Simulation summary

- As1 Au2 Sb1 Te2 (P1, No. 1): r2SCAN+rVV10 bulk modulus 35 GPa
- Ge2 O6 Sn1 (11-21) (P321, No. 150): DFT (r2SCAN) surface energy σ 1.45 J/m^2
- B2 TiRu (Pm-3m), spin-orbit: if heavy: DFT (r2SCAN) lowest principal value of ρe-ph at 300 K from r2SCAN with any correction for spin-orbit interaction 5.27 μΩ·cm, r2SCAN electrical resistivity anisotropy ratio (max/min, including any SOC correction) 1.00, phonon-limited resistivity at 77 K from the Ziman formula (r2SCAN, including any spin-orbit correction) 0.47 μΩ·cm, phonon-limited TCR at 300 K (r2SCAN, including any SOC correction) 0.398 % per K, electron momentum relaxation time at 300 K (Drude model) 41.6 fs, intraband plasma energy at the r2SCAN level 4.73 eV
- vanadium boride VB3 (R-3m, No. 166), spin-orbit: if heavy: anisotropic Eliashberg theory in r2SCAN r2SCAN superconducting critical temperature from the anisotropic Eliashberg equations with any spin–orbit coupling (SOC) correction applied 4.8 K
- orthorhombic Y2TiO5 (Pnma, No. 62): r2SCAN+rVV10 enthalpy of formation -3.79 eV atom⁻¹
- sodium bismuth titanium oxide NaBiTi2O6 (R3, No. 146): r2SCANh enthalpy of formation -2.65 eV atom⁻¹
- B2 Cd2 O5 (P-1, No. 2): hybrid DFT (HSE06) calculated E_gap 4.32 eV
- Al2TiO5 (P-1), temperature: 300: hybrid DFT (HSE06) lattice thermal conductivity along the c axis at 300 K (BTE, HSE06) 13.28 W m⁻¹ K⁻¹ [lab value: Al2TiO5 (orthorhombic, Cmcm): thermal conductivity 2 W/(m K) (ceramic, 293 K)]